[rev-vdW-DF2] SiIOCH(CH3)2 on the mixed silicon/titanium-terminated Ti5Si3 (0001) surface (remark: the program warned about an electronic state): shortest O–Ti bond length between adsorbate and surface = 2.07 angstrom, shortest Si–Ti bond length between adsorbate and surface = 2.44 angstrom, shortest I–Ti bond length between adsorbate and surface = 2.87 angstrom, carbon–carbon bond length in the adsorbate = 1.52 angstrom, adsorbate C–O bond length = 1.47 angstrom, adsorbate O–Si bond length = 1.75 angstrom
[RPBE] O2 adsorbed at the bare (100) facet of TiC, coverage 0.82 per nm², intact (remark: at best metastable, as a reacted form is lower in r2SCAN+rVV10): shortest bond from adsorbate O to surface Ti = 1.98 angstrom
[rev-vdW-DF2] CF3C(OH)=CHC(O)CF3 adsorbed on the bare Ti(0001) surface, coverage 0.84 per nm², intact (remark: the program warned about an electronic state; at best metastable, as a reacted form is lower in r2SCAN+rVV10): shortest bond from adsorbate O to surface Ti = 2.06 angstrom